Simulation summary

IrB3 in P6_3/mmc, (10-11) face by DFT (r2SCAN) → surface energy 1.88 J/m²